Calculated properties

## AlH(CH3)2Br* dissociation to AlH(CH3)2* + Br* on the (110) face of the γ phase of TiAl, Al-terminated
rev-vdW-DF2 results
remark: the barrier may be far too high, as the path may not begin at the reactant's lowest pose; an earlier saddle may be higher
Al-Br distance in the transition state (breaking bond): 3.27 Å
magnitude of the transition state's imaginary frequency (rigid slab): 8 cm-1
net Bader charge on the adsorbate in the transition state: -1.27 e
zero-point correction to the forward barrier: 0.02 eV

## splitting of chemisorbed AlH2Br into adsorbed AlH2 and a bromine adatom on Al-terminated Al3Ti(110)
rev-vdW-DF2 results
Al-Br distance in the transition state (breaking bond): 3.07 Å
magnitude of the transition state's imaginary frequency (rigid slab): 40 cm-1
net Bader charge on the adsorbate in the transition state: -1.23 e
zero-point correction to the forward barrier: -0.03 eV